At the r2SCAN meta-GGA level, the fluorite CoSi2(111)/CoSi2(111) interface (Si termination on both sides) with 8.2 × 10¹⁴ B atoms/cm² (listed from the bottom up, close-packed rows parallel, the two leads twinned) (remark: an idealized interface) shows a net charge per unit area of the B from Bader analysis of -1.0 e/nm². At the r2SCAN meta-GGA level, the Mo-Mo contact between bcc (110) faces with interfacial B at 3.6 at/nm² (stacking from bottom to top, close-packed rows parallel) (remark: an idealized interface) shows a net charge per unit area of the B from Bader analysis of -2.6 e/nm².